Calculated properties

crystal; symmetry; case; method; remark; result; experiment
SrPd3O4; Pm-3n; -; HSE06+SOC; -; "thermoelectric power of the undoped crystal at 300 K with density-of-states scattering -359 uV/K; thermoelectric power of the undoped crystal at 600 K with density-of-states scattering -247 uV/K; thermoelectric power of the undoped crystal at 900 K with density-of-states scattering -190 uV/K"; -
TaIrSi; Pnma; -; DFT (r2SCAN); -; "ħω of the lowest plasmon 21.58 eV; width of the energy range where the principal components of Re ε differ in sign 0.00 eV"; -
antimony(III) selenide; C2/m; missing selenium atom (v_Se), Wyckoff 4i, at 0.12 0 0.96 in direct coordinates; hybrid DFT (HSE06); further charges may be stable; "transition level (+2/0) above Ev 0.57 eV; transition level (+2/0) below Ec 0.26 eV"; -
CoRh2Ir; Pmmm; Ir-193 Moessbauer spectrometry; DFT (r2SCAN); -; "quadrupole splitting ΔEQ of Ir 0.36 mm/s; electric field gradient Vzz at Ir 2.31 ×10²¹ V/m²; EFG asymmetry parameter η at the Ir site 0.08"; -
cubic KMgF3 (110)/tetragonal Bi2O2Te (103); -; -; r²SCAN+rVV10 with HSE06 band edges; -; conduction band offset Ec(KMgF3) − Ec(Bi2O2Te) 4.14 eV; -
Sc2Co2Cu; P4/mbm; -; DFT (r2SCAN); -; "shear modulus of elasticity 31.2 GPa; Young's modulus 84.6 GPa; Ranganathan–Ostoja-Starzewski anisotropy index 0.92"; -
Ag4HgCl7; P-1; -; r²SCAN+rVV10; -; "electric field gradient Vzz at Hg -46.9 ×10²¹ V/m²; EFG asymmetry parameter η at the Hg site 0.24; abs(CQ) for Hg 439 MHz; max. NQR freq. (Hg) 221 MHz"; -
Ti5Se4; I4/m; XPS Ti 2p signal, reference: titanium, in space group 194; DFT (r2SCAN); -; "core-electron binding energy shift (ΔCEBE) -0.05 eV; relaxation contribution to the binding energy shift -0.05 eV"; -
MoCo2Zn; P4/mmm; -; r²SCAN+SOC; -; "magnetic anisotropy constant K 0.71 MJ/m³; E_MCA 0.11 meV per magnetic atom"; -
ordered Hg0.25Cd0.75Te; P-43m; substitutional lanthanum on the mercury site (La_Hg); r²SCAN+rVV10 with HSE06 band edges; further charges may be stable; donor level (+1/0) above Ev 1.11 eV; -
Ti6Co7Ga16; I4/mmm; -; DFT (r2SCAN); -; "shear modulus of elasticity 69.0 GPa; Young's modulus 177 GPa; transverse contraction ratio 0.28; bulk modulus of elasticity 135 GPa; Ranganathan–Ostoja-Starzewski anisotropy index 1.1"; -
zinc(II) oxide; -; -; GW (G0W0@r²SCAN); -; theoretical electronic band gap 3.1 eV; band gap = 3.2 eV (300 K)
ScWN3; R3c; scandium interstitial (Sc_i); r²SCAN with HSE06 band edges; further charges may be stable; "E_ZPL (hole capture, initial charge +1) 1.70 eV; lattice relaxation energy for hole capture by the +1 charge state 0.44 eV; mean phonon energy Eph for capture of a hole by the +1 charge state 54 meV; peak photon energy emitted if hole capture by the +1 charge state is radiative 1.26 eV; emission linewidth at 300 K for hole capture by the +1 charge state 0.41 eV"; -
Ni8Rh2Zn; C2/m; -; r²SCAN+SOC; -; "orbital moment per Rh atom for M ∥ [0.19 0 1] 0.055 Bohr magnetons; orbital moment per Rh atom for M ∥ [1 0 −0.39] 0.058 Bohr magnetons"; -
Ca2IrPt3Ge4; P-4m2; 193Ir Mössbauer spectrum; DFT (r2SCAN); -; "quadrupole splitting ΔEQ of Ir -0.26 mm/s; electric field gradient Vzz at Ir -1.69 ×10²¹ V/m²; EFG asymmetry parameter η at the Ir site 0.00"; -
Y6CoGa2; P-62m; -; r²SCAN+SOC; -; "magnetic anisotropy constant K 0.49 MJ/m³; E_MCA 0.70 meV per magnetic atom; μ₀M_spin 0.11 T"; -
a-AlO1.09N0.27/4H-SiC stack; -; -; DFT (r2SCAN); a learned potential made the glass; "gate insulator density ρ_ins 2.942 g/cm^3; electronic contribution to the insulator's dielectric constant 2.980"; -
Co2MnIn; P4/mmm; -; r²SCAN+SOC; -; "local orbital moment on Mn for spin quantisation along the c axis 0.012 Bohr magnetons; orbital moment μL of Mn for spins parallel to the a axis 0.016 Bohr magnetons"; -
CuAlOTe; P4/nmm; -; DFT (r2SCAN); -; electronic density of states at the Fermi level N(EF) 0.23 per eV per atom; -
Ni12AlSn3; P4/mmm; -; r²SCAN+SOC; -; "magnetic anisotropy constant K 0.024 MJ/m³; E_MCA 0.0059 meV per magnetic atom"; -
Al2(CN2)3; R-3c; substitutional titanium on the aluminum site (Ti_Al), chemical potentials set by the host's decomposition products; r²SCAN with HSE06 band edges; -; defect formation energy of the 0 charge state for EF at the valence band edge 0.89 eV; -
1L-PbI2/1L-TiNBr; -; -; HSE06 with a spin-orbit shift; -; "theoretical Eg(TiNBr) 1.597 eV; theoretical Eg(PbI2) 2.450 eV"; -
a-Sr0.6Ca0.4O/GaN stack; -; -; r²SCAN with hybrid band edges; "a learned potential made the glass; this method failed a lab check: barrier for electrons"; conduction band offset Ec(Sr0.6Ca0.4O1) − Ec(GaN) 1.374 eV; -
BaFe2Ga9; P6/mmm; -; DFT (r2SCAN); With all its spins parallel, the crystal lies 96 meV per spin above this order in r2SCAN, which is far more than in the model. So its spins don't follow the model, and none of these values can be relied on; "antiferromagnetic-to-paramagnetic transition temperature 198 K; Curie–Weiss temperature -33 K; magnon band width 264 meV; maximum spin wave speed c_max 96 km s⁻¹"; -